Simulation summary

compound, system, theory, remark, segregation energy from a substitutional site in bulk Ru (negative if bound) (most stable site) [eV]
W solute at the (11-22)[1-100] symmetrical tilt grain boundary in hcp Ru, A = 0.95 nm² per solute, DFT (PBEsol), the same calculation in r2SCAN missed its lab check, -0.18